Calculated properties

At the HSE06@PBE level, the neutral oxygen vacancy (V_O) in corundum-type diindium trioxide [R-3c] (30-site supercell) shows a theoretical largest gap near EF of 0.795 eV and a theoretical occupied-unoccupied gap of 0.795 eV. Experiment gives undoped In2O3 (corundum (α), R-3c) an optical gap of 3.7 eV.

At the LAK level, arsenic incorporated on the sulfur sublattice (As_S) (site 3 of 3) in WMo3S3Se5 [P3m1] (site fraction 1/9) (remark: doubtful: it includes the strain energy of another functional's geometry) shows a substitution energy of 1.78 eV.